First-principles data

Crystal; Case; Method; Remark; Result
otherwise H-covered Si(110); "reaction Ga(CH3)2* + H* → GaCH3* + CH4(g) (elimination from an adsorbed fragment; the group's CH3 leaves with the other site's H, and its Ga atom bonds to that site) at two bonded surface atoms (Si-Ga(CH3)2 and Si-H), 1.25 nm² cell"; HSE06-D3(BJ)//r2SCAN+rVV10 with a ωB97M-V cluster correction; not checked against measurements; "activation barrier 2.37 eV; reverse barrier (from the adsorbed products) 1.35 eV"
α-cristobalite SiO2(101) with 4.9 single silanols per nm²; etch step (*O)3SiBr + HF(g) → (*O)3SiF + HBr(g) (HF replacing Br), 1.63 nm² cell; HSE06-D3(BJ)//r2SCAN+rVV10 with a CCSD(T) cluster correction; r2SCAN+rVV10 missed its lab check on barriers; activation barrier (from the adsorbed state) 1.87 eV